In the lab, Mn4Si7 (tetragonal, P-4c2) shows a formation enthalpy of -73.7 kcal/mol (298 K).
Task: estimate the r²SCAN result for higher manganese silicide Mn₄Si₇ (no spin).
Answer: ΔH_f -0.2 eV per atom

Q: What does r2SCAN+rVV10 give for Ag₂Nb₂S₅ in P2₁/m?
A: The ΔH_f is -0.8 eV per atom.

Task: estimate the r²SCAN result for Ca₃Sb in C2/m.
Answer: ΔH_f -0.8 eV per atom

Task: estimate the r²SCAN result for LaNi₃O₁₂Sb₂ in P3̄.
Answer: ΔH_f -1.5 eV per atom